Computed values

the dissociation of adsorbed CHNH2 into adsorbed CNH2 and H on Co(0001) was studied in RPBE//rev-vdW-DF2 (remark: the program warned about an electronic state), where its activation barrier from the adsorbed reactant equals 0.03 eV.

a 4-layer stack of H-MoTe2 in AbA BcB CaC AbA stacking (sites lettered from the bottom, anions in capitals, in an applied vertical field D/ε0, positive upward, atoms held fixed, steps are vacuum above minus below, without the applied field's own drop) was studied in rev-vdW-DF2 (remark: not checked against measurements), where its electrostatic potential step at 2 V/nm equals 4943.3 mV.

Within r2SCAN, the point defect Au_Zr in ZrHfO4 in P21, No. 4 (an ordered alloy) is found to have a Bader charge of the Au atom (defect charge +1) of 1.66 e, a Bader charge of the Au atom (defect charge 0) of 1.41 e, a Bader charge of the Au atom (defect charge -1) of 1.22 e, a Bader charge of the Au atom (defect charge -2) of 0.93 e and a Bader charge of the Au atom (defect charge -3) of 0.45 e.

a pair of neutral B and Lu atoms in vacuum (lowest electronic state found, relative to the separate atoms) was studied in scalar-relativistic PBE0 (remark: not checked against measurements), where its interaction energy (0.45 Å apart) equals 761.5 eV, its interaction energy (0.5 Å apart) equals 553.0 eV, its interaction energy (0.6 Å apart) equals 310.1 eV, its interaction energy (0.7 Å apart) equals 182.5 eV, its interaction energy (0.8 Å apart) equals 108.7 eV and its interaction energy (0.9 Å apart) equals 64.74 eV.

The point defect P_O in MgO (in the growth that favours it most, with chemical potentials relative to the elements of -0.18 eV for P and -4.7 eV for O) was studied in r²SCAN with HSE06 band edges (remark: an unsure finite-size correction; not checked against measurements), where its formation energy with Fermi level at valence band top (charge +5) equals -3.47 eV, its formation energy with Fermi level at valence band top (charge +4) equals -1.65 eV and its formation energy with Fermi level at valence band top (charge +3) equals -0.28 eV.

Within ωB97M-V//ωB97X-D3(BJ), the gas-phase reaction MoOCl4 + Si(OOH)(OSiH3)3 → MoO(OOSi(OSiH3)3)Cl3 + HCl (second reactant: a molecular model of a hydroperoxide; surface modeled: silica) (remark: not checked against measurements) is found to have an activation enthalpy at 298 K (from separated reactants, singlet path) of 9.4 kJ/mol.

Within ωB97X-D3(BJ), the reactant complex of the gas-phase reaction Al(CH3CH(CH3)O)(CH3)2 + SiH3NHSiH3 → Al(N(SiH3)2)(CH3)2 + CH3CH(CH3)OH (singlet; second reactant: a molecular model of an imide bridge; surface modeled: silicon nitride) is found to have a Al-O distance (bond that the reaction breaks) of 1.74 Å, a Al-O Mayer bond order (bond that the reaction breaks) of 1.03, a H-N distance (bond that the reaction breaks) of 1.02 Å, a H-N Mayer bond order (bond that the reaction breaks) of 0.87, a Al-N distance (bond that the reaction forms) of 2.07 Å and a Al-N Mayer bond order (bond that the reaction forms) of 0.45.

a pair of neutral He and I atoms in vacuum (lowest electronic state found, classical scattering by the repulsive part of the potential, I striking He at rest, by laboratory energy) was studied in scalar-relativistic r²SCAN (remark: not checked against measurements), where its nuclear stopping cross section (at 3271 eV) equals 370 eV Å², its nuclear stopping cross section (at 9812 eV) equals 557 eV Å², its nuclear stopping cross section (at 32705 eV) equals 733 eV Å² and its nuclear stopping cross section (at 98116 eV) equals 818 eV Å².

Within ωB97M-V//ωB97X-D3(BJ), the gas-phase electron–AlClBr2 collision process yielding the AlBr2⁺ fragment ion, a neutral Cl atom and 2 free electrons (remark: not checked against measurements) is found to have a thermochemical threshold energy at 0 K of 12.43 eV.

Within transition-state theory on rev-vdW-DF2//r²SCAN+rVV10, the reaction N-H* + MoCl5 → N-MoCl4* + HCl at a full inhibitor layer of dichlorodimethylsilane (bound by SiMe2Cl2 + H* → SiC2H6Cl* + HCl; 2.6 per nm²), less one molecule per cell, on a-Si3N4 surface bearing 4.3 NH2 groups and 4.3 NH groups per nm² (1.16 nm² cell, gas at 10 Pa) (remark: not checked against measurements; its edge-sharing tetrahedra may be unusually reactive; one patch of a glass that a learned potential made; the slab has a lower form; with estimated vibrations) is found to have a Arrhenius activation energy of the reaction from the adsorbed state (400 °C) of 1.13 eV, a log10 of the rate constant of the reaction from the adsorbed state in s⁻¹ (400 °C) of 4.8, a log10 of the reverse rate constant in s⁻¹ (400 °C) of 5.3 and a log10 of the reaction probability per collision (400 °C) of -6.5.

the reaction Mo(EtCp)2* + O* → Mo(cyclo[C(CH2CH2)CHCHCHCH])(EtCp)* + OH* on Mo(110) was studied in RPBE//rev-vdW-DF2, where its activation barrier from the separately adsorbed reactants equals 1.66 eV.

an isolated slab with 10 metal-atom layers built from bulk P21/c ZrO2 in the (-111) orientation (bare) was studied in r²SCAN+rVV10 (remark: not checked against measurements; the k-mesh can miss a band edge), where its electron affinity (from the bulk band edge, mean of both faces) equals 3.03 eV.